rubidium palladium oxide Rb2PdO2 in Cmc21, (010) surface plane, thickness t = 5.6 Å
functional: r2SCAN+D3(BJ)
specific surface energy: 0.55 J/m²

intermetallic CaMgSc2Zn4(10-10) surface in R-3m, thickness t = 6.8 Å
functional: PBEsol
specific surface energy: 1.21 J/m²

ordered Cd0.8Zn0.2S(11-20) surface in R3m, thickness t = 8.1 Å
functional: PBEsol
specific surface energy: 0.40 J/m²

tantalum vanadium silicide TaVSi in Pnma, (001) surface plane, thickness t = 15.7 Å
functional: SCAN+rVV10
remark: doubtful: it includes the strain energy of another functional's geometry
specific surface energy: 3.23 J/m²

yttrium silver selenide YAgSe2 in P-421m, (001) surface plane, thickness t = 4.3 Å
functional: r2SCAN
specific surface energy: 0.33 J/m²

calcium gold germanide Ca3Au4Ge2 in C2/m, (110) surface plane, thickness t = 8.2 Å
functional: SOGGA
remark: doubtful: it includes the strain energy of another functional's geometry
specific surface energy: 1.08 J/m²

magnesium nickel arsenide MgNi4As2 in P42/mnm, (001) surface plane, thickness t = 5.5 Å
functional: PBEsol
specific surface energy: 1.64 J/m²

Y2Sc2Ge2N in I4/mmm, (100) surface, 4.3 Å film
functional: PBEsol
specific surface energy: 1.45 J/m²

La2PtPd2 in Immm, (001) surface, 8.0 Å film
functional: MACE-MPA-0 (machine-learned potential)
specific surface energy: 1.14 J/m²

cesium cobalt phosphide CsCo2P2 in I4/mmm, (100) surface plane, thickness t = 3.6 Å
functional: PBEsol
specific surface energy: 1.20 J/m²

intermetallic Pt4NiCu4(001) surface in I4/mmm, thickness t = 3.7 Å
functional: HSE06
remark: doubtful: it includes the strain energy of another functional's geometry
specific surface energy: 1.59 J/m²

intermetallic MgNi5(010) surface in Cmmm, thickness t = 10.7 Å
functional: HSE06
remark: doubtful: it includes the strain energy of another functional's geometry
specific surface energy: 1.49 J/m²

BaSnNb2O8 in C2/m, (100) surface, 4.5 Å film
functional: vdW-DF3-opt2
remark: doubtful: it includes the strain energy of another functional's geometry
specific surface energy: 1.52 J/m²

In2SeS in Pmn21, (110) surface, 7.6 Å film
functional: PBEsol+D3(BJ)
remark: doubtful: it includes the strain energy of another functional's geometry
specific surface energy: 0.75 J/m²

ordered ZnSn0.5Ge0.5As2(100) surface in I-4, thickness t = 11.5 Å
functional: HSE06
specific surface energy: 0.87 J/m²

double perovskite Ba2CaTeO6(110) surface, thickness t = 11.8 Å
functional: HSE06
specific surface energy: 1.14 J/m²

MgYGe in I4/mmm, (001) surface, 22.7 Å film
functional: WC
remark: doubtful: it includes the strain energy of another functional's geometry
specific surface energy: 0.98 J/m²

intermetallic Zr5Ru(100) surface in C2/m, thickness t = 5.1 Å
functional: PBEsol
specific surface energy: 1.66 J/m²

lanthanum iridium gallium germanide LaIr2GaGe in P4/nmm, (100) surface plane, thickness t = 6.3 Å
functional: r2SCAN
specific surface energy: 1.45 J/m²

intermetallic Y3NiSn5(10-10) surface in P-62m, thickness t = 13.3 Å
functional: LDA
remark: doubtful: it includes the strain energy of another functional's geometry
specific surface energy: 0.72 J/m²

intermetallic Ca3Mg4(0001) surface in P63/m, thickness t = 10.9 Å
functional: r2SCAN
specific surface energy: 0.57 J/m²

copper zinc oxide Cu2ZnO3 in Pmmn, (100) surface plane, thickness t = 7.8 Å
functional: r2SCAN
specific surface energy: 0.93 J/m²

gallium aluminum nitride GaAl2N3 in Cc, (010) surface plane, thickness t = 9.4 Å
functional: PBEsol
specific surface energy: 2.19 J/m²

molybdenum aluminum carbide Mo3Al2C in P4132, (001) surface plane, thickness t = 6.8 Å
functional: r2SCAN+SOC
remark: doubtful: it includes the strain energy of another functional's geometry
specific surface energy: 2.51 J/m²

HgAsP(11-20) surface in R3m, thickness t = 8.7 Å
functional: PBEsol
specific surface energy: 0.49 J/m²

potassium barium antimonide KBaSb in F-43m, (110) surface plane, thickness t = 14.4 Å
functional: r2SCAN
specific surface energy: 0.37 J/m²

intermetallic CaLaPdAu(110) surface in F-43m, thickness t = 7.6 Å
functional: rMS-RPBEl
remark: doubtful: it includes the strain energy of another functional's geometry
specific surface energy: 0.71 J/m²

tungsten nickel silicide WNiSi in Pnma, (001) surface plane, thickness t = 10.4 Å
functional: PBEsol
specific surface energy: 2.92 J/m²

cadmium zinc selenide Cd5ZnSe6 in P31m, (10-10) surface plane, thickness t = 6.4 Å
functional: PET-MAD-S 1.6 (machine-learned potential)
specific surface energy: 0.37 J/m²

lanthanum indium selenide La5InSe4 in I4/m, (110) surface plane, thickness t = 13.7 Å
functional: HSE06
remark: doubtful: it includes the strain energy of another functional's geometry
specific surface energy: 0.68 J/m²

yttrium carbide Y3C in R-3m, (11-20) surface plane, thickness t = 7.1 Å
functional: HSE06
remark: doubtful: it includes the strain energy of another functional's geometry
specific surface energy: 1.10 J/m²

intermetallic AgAl8(001) surface in I4/mmm, thickness t = 8.0 Å
functional: PBEsol
specific surface energy: 1.12 J/m²